GaBSb2 in R3m
functional: GGA-PBE
volume per atom: 23.9 Å³ per atom

Hf3Co4Ni2Si6 in F222
functional: SevenNet-0 (machine-learned potential)
bulk modulus B: 175 GPa

In2PAs in P-4m2, +1% biaxial strain in the (001) plane, other dimensions held
functional: SCAN
calculated VBM–CBM gap: 0.34 eV

Pt in Fm-3m
functional: GGA-PBE
Fermi-level density of states: 2.083 states/eV per atom
mean magnitude of the group velocity on the Fermi surface: 3.870 10⁵ m/s
GH: 55.03 GPa
polycrystalline Young's modulus (Hill): 153.8 GPa
C11: 309.0 GPa
C12: 221.0 GPa
expt.: shear modulus 64 GPa (approximate, sample dependent), Young's modulus 167 GPa (293 K), C11 346.7 GPa (fcc, 298 K), C12 251 GPa (cubic, single crystal, 298 K)

Pd4GeSi3 in P21/m
functional: DFT-LDA
remark: doubtful: it includes the strain energy of another functional's geometry
E_form: -0.59 eV per atom

HfSSe, isolated sheet
functional: HSE
remark: doubtful
ionisation energy: 6.34 eV

ordered AlP0.5As0.5 in R3m
functional: HSE06@PBE
calculated VBM–CBM gap: 2.05 eV

ordered ZnSe0.75Te0.25 in P3m1
functional: SevenNet-0+D3(BJ) (machine-learned potential)
bulk modulus B: 60 GPa